According to r²SCAN, Cs2K2CdP2 [R-3m] has a formation energy from the elements of -0.5 eV/atom.